Calculations on Ti2Rh4SiGe (Cmmm) (+1.5% biaxial strain in the (001) plane, other dimensions held) with optB88-vdW yield a N(E) within ~0.2 eV of E_F of 0.450 states/eV per atom.